We ran r2SCAN meta-GGA on Sn solute atom in the [001]-tilt Σ5 (210) symmetric grain boundary of bcc Mo (on the most open Mo site of the GB, 1 solute/0.89 nm²) (remark: this method missed its lab check) and found that its energy change on moving the solute from a substitutional site in bulk Mo to the segregation site is -0.92 eV.